{"compound": "AgPd2Sc2", "space_group": "P4/mbm", "system": "neutral interstitial boron atom, 30-atom simulation cell", "method": "DFT-r2SCAN", "maximum host-atom displacement Δr_max [Å]": 2.190}
{"compound": "GaIn2Mg6", "space_group": "P-62m", "system": "neutral gallium interstitial, 27-atom simulation cell", "method": "DFT-r2SCAN", "maximum host-atom displacement Δr_max [Å]": 0.600}
{"compound": "Hg2K2AsSb", "space_group": "P3m1", "system": "neutral potassium interstitial, 24-atom simulation cell", "method": "DFT-PBEsol", "maximum host-atom displacement Δr_max [Å]": 1.249}
{"compound": "Ga3AlP2As2", "space_group": "Pm", "system": "neutral Li interstitial, 32-atom cell", "method": "DFT-r2SCAN", "maximum host-atom displacement Δr_max [Å]": 0.063}
{"compound": "Cu3Pt2", "space_group": "C2/m", "system": "neutral interstitial boron atom, 30-atom simulation cell", "method": "DFT-r2SCAN", "maximum host-atom displacement Δr_max [Å]": 0.233}
{"compound": "Mo5S6Se4", "space_group": "Cm", "system": "neutral sulfur interstitial, 30-atom simulation cell", "method": "r2SCAN+D3(BJ)", "maximum host-atom displacement Δr_max [Å]": 0.874}
{"compound": "Ti3HfO8", "space_group": "Cm", "system": "neutral titanium interstitial, 36-atom simulation cell", "method": "DFT-HSE06", "maximum host-atom displacement Δr_max [Å]": 0.294}
{"compound": "PtSn2TiS8", "space_group": "P2/m", "system": "neutral interstitial hydrogen atom, 24-atom simulation cell", "method": "r2SCAN+D3(BJ)", "maximum host-atom displacement Δr_max [Å]": 0.215}
{"compound": "WLi2F6", "space_group": "P-31m", "system": "neutral tungsten interstitial, 27-atom simulation cell", "method": "DFT-r2SCAN", "maximum host-atom displacement Δr_max [Å]": 2.049}
{"compound": "InTi2ScC", "space_group": "P4/mmm", "system": "neutral carbon interstitial, 30-atom simulation cell", "method": "DFT-r2SCAN", "maximum host-atom displacement Δr_max [Å]": 0.178}
{"compound": "Rh2BaB2", "space_group": "I4/mmm", "system": "neutral boron interstitial, 25-atom simulation cell", "method": "DFT-r2SCAN", "maximum host-atom displacement Δr_max [Å]": 0.452}
{"compound": "MnMgO2", "space_group": "P2_1/m", "system": "neutral oxygen interstitial, 32-atom simulation cell", "method": "DFT-r2SCAN", "maximum host-atom displacement Δr_max [Å]": 0.764}